First-principles data

Q: What does ωB97M-V/SMD//B3LYP-D4 with 12 explicit outer waters give for the dissociation of [Ga(NH3)2(H2O)4]³⁺ into [Ga(NH3)2(OH)(H2O)3]²⁺ and H⁺ in water (remark: this method missed its lab check; the method's mean absolute error on like measurements is 1.6 log units)?
A: The pKa at 25 °C is 2.3 and the standard Gibbs energy of reaction at 25 °C is 13.4 kJ/mol.

Task: estimate the r²SCAN-D4/SMD//B3LYP-D4 with 12 explicit outer waters result for the aqueous equilibrium [SbF2(OH)2]⁻ + H2O ⇌ [SbF2(OH)3]²⁻ + H⁺ (remark: the same calculation in ωB97M-V/SMD missed its lab check; the method's mean absolute error on like measurements is 2.6 log units; a species often fell apart among outer waters).
Answer: pKa at 25 °C 10.2

Task: estimate the DLPNO-CCSD(T)/CBS//B3LYP-D4 plus ωB97M-V/SMD solvation with no outer waters and a literature proton hydration energy result for the aqueous equilibrium C2H6NO2⁺ ⇌ C2H5NO2 + H⁺ (ligand, in any protonation state: acetohydroxamate) (remark: the same calculation in ωB97M-V/SMD missed its lab check; the method's mean absolute error on like measurements is 3.2 log units).
Answer: pKa at 25 °C -5.1

Task: estimate the ωB97M-V/C-PCM//B3LYP-D4 with no outer waters and a literature proton hydration energy result for H⁺ dissociation from aqueous [CoF4(H2O)2]⁻ to form [CoF4(OH)(H2O)]²⁻ (remark: the same calculation in ωB97M-V/SMD missed its lab check).
Answer: pKa at 25 °C 12.6

Q: What does PBE0-D3(BJ)/SMD//B3LYP-D4 with 12 explicit outer waters give for the reaction [TiO(H2O)5]²⁺ ⇌ [Ti(OH)3(H2O)3]⁺ + H⁺ in aqueous solution (remark: the same calculation in ωB97M-V/SMD missed its lab check; the method's mean absolute error on like measurements is 2.2 log units)?
A: The pKa at 25 °C is -0.7.

Q: What does ωB97M-V/SMD//B3LYP-D4 with no outer waters and a literature proton hydration energy give for the reaction of [OsO4] with H2O in water to give [OsO4(OH)]⁻ and H⁺ (remark: this method missed its lab check; the method's mean absolute error on like measurements is 4.1 log units)?
A: The pKa at 25 °C is 17.2 and the standard Gibbs energy of reaction at 25 °C is 98.3 kJ/mol.

Task: estimate the ωB97M-V/SMD//B3LYP-D4 with 12 explicit outer waters result for the ionization of neutral Fe(OH)3(H2O)3 in water yielding the Fe(OH)4⁻ anion, H⁺ and 2 H2O (remark: this method missed its lab check; the method's mean absolute error on like measurements is 1.6 log units).
Answer: pKa at 25 °C 8.8 and standard Gibbs energy of reaction at 25 °C 50.0 kJ/mol

Task: estimate the ωB97M-V/C-PCM//B3LYP-D4 with no outer waters and a literature proton hydration energy result for the aqueous equilibrium [Y(HO2)(H2O)6]²⁺ ⇌ [Y(HO2)(OH)(H2O)5]⁺ + H⁺ (ligand, in any protonation state: peroxide) (remark: the same calculation in ωB97M-V/SMD missed its lab check).
Answer: pKa at 25 °C 4.2

Task: estimate the PBE0-D3(BJ)/SMD//B3LYP-D4 with no outer waters and a literature proton hydration energy result for the deprotonation of [Zr(C2O4)(OH)2(H2O)3] in water to give [Zr(C2O4)(OH)3(H2O)]⁻, H2O and H⁺ (ligand, in any protonation state: oxalate) (remark: the same calculation in ωB97M-V/SMD missed its lab check; the method's mean absolute error on like measurements is 4.1 log units).
Answer: pKa at 25 °C 2.9

Q: What does r²SCAN-D4/SMD//B3LYP-D4 with 12 explicit outer waters give for the aqueous equilibrium [TeO(HO2)(OH)4]⁻ ⇌ [TeO2(HO2)(OH)3]²⁻ + H⁺ (ligand, in any protonation state: peroxide) (remark: the same calculation in ωB97M-V/SMD missed its lab check; the method's mean absolute error on like measurements is 2.6 log units)?
A: The pKa at 25 °C is 8.5.

Q: What does r²SCAN-D4/SMD//B3LYP-D4 with no outer waters and a literature proton hydration energy give for the dissociation of [Au(H2O)4]³⁺ into [Au(OH)(H2O)3]²⁺ and H⁺ in water (remark: the same calculation in ωB97M-V/SMD missed its lab check; the method's mean absolute error on like measurements is 4.0 log units)?
A: The pKa at 25 °C is -19.2.

Q: What does r²SCAN-D4/SMD//B3LYP-D4 with no outer waters and a literature proton hydration energy give for the aqueous equilibrium [Ir(H2O)6]³⁺ ⇌ [Ir(OH)(H2O)5]²⁺ + H⁺ (remark: the same calculation in ωB97M-V/SMD missed its lab check; the method's mean absolute error on like measurements is 4.0 log units)?
A: The pKa at 25 °C is -3.1.

Task: estimate the r²SCAN-D4/SMD//B3LYP-D4 with no outer waters and a literature proton hydration energy result for the aqueous deprotonation reaction [Co(HO2)(H2O)5]⁺ → [Co(HO2)(OH)(H2O)4] + H⁺ (ligand, in any protonation state: peroxide) (remark: the same calculation in ωB97M-V/SMD missed its lab check; the method's mean absolute error on like measurements is 4.0 log units).
Answer: pKa at 25 °C 11.2

Task: estimate the PBE0-D3(BJ)/SMD//B3LYP-D4 with 12 explicit outer waters result for the formation of [Fe(C2O4)(H2O)4]⁺(aq) from [Fe(C2HO4)(H2O)5]²⁺(aq) with release of H⁺ and H2O into solution (ligand, in any protonation state: oxalate) (remark: the same calculation in ωB97M-V/SMD missed its lab check; the method's mean absolute error on like measurements is 2.2 log units).
Answer: pKa at 25 °C -3.5

Q: What does r²SCAN-D4/SMD//B3LYP-D4 with 12 explicit outer waters give for the aqueous deprotonation C2HO4⁻ → C2O4²⁻ + H⁺ (ligand, in any protonation state: oxalate) (remark: the method's mean absolute error on like measurements is 2.0 log units)?
A: The pKa at 25 °C is 3.2.

Task: estimate the LC-ωPBE-D3(BJ)/SMD//B3LYP-D4 with no outer waters and a literature proton hydration energy result for the formation of [LaF(OH)(H2O)6]⁺(aq) from [LaF(H2O)8]²⁺(aq) with release of H⁺ and H2O into solution (remark: the same calculation in ωB97M-V/SMD missed its lab check; the method's mean absolute error on like measurements is 4.1 log units).
Answer: pKa at 25 °C 14.5